Computed values

Task: estimate the r2SCAN meta-GGA result for cesium scandium zirconium nitride (CsSc4Zr8N15) (space group #12).
Answer: ΔEf -1.82 eV per atom

Task: estimate the r2SCAN+rVV10 result for Y2HTe (space group P63mc).
Answer: ΔEf -1.09 eV per atom

Experiment gives Ni3Al (Cu3Au type, Pm-3m) a formation enthalpy of -37.6 kcal/mol.
Q: What does r2SCAN meta-GGA give for D022 trinickel aluminide?
A: The ΔEf is -0.37 eV per atom.

Task: estimate the r2SCAN meta-GGA result for dysprosium zirconium phosphide (DyZrP2) (space group #166).
Answer: ΔEf -1.71 eV per atom

Q: What does r2SCAN+rVV10 give for NiAs-type vanadium monotelluride?
A: The ΔEf is -0.63 eV per atom.

Q: What does r2SCAN meta-GGA give for aluminum tantalum oxide (Al28Ta3O45) (space group #150)?
A: The ΔEf is -3.14 eV per atom.

Task: estimate the r2SCAN meta-GGA result for niobium tungsten boride (Nb2WB2) (space group #127).
Answer: ΔEf -0.69 eV per atom

Task: estimate the r2SCAN meta-GGA result for MgIn2GeN4 (space group #121).
Answer: ΔEf -0.38 eV per atom

Q: What does r2SCAN meta-GGA give for calcium tantalum oxide (Ca3Ta4O12) (space group #155)?
A: The ΔEf is -3.18 eV per atom.

Task: estimate the r2SCAN meta-GGA result for BiMgZnInO6 (space group #146).
Answer: ΔEf -1.71 eV per atom

Q: What does r2SCAN meta-GGA give for titanium phosphide (Ti3P) (space group #82)?
A: The ΔEf is -0.91 eV per atom.

Q: What does r2SCAN+rVV10 give for BeB12N2 (space group #15)?
A: The ΔEf is -0.52 eV per atom.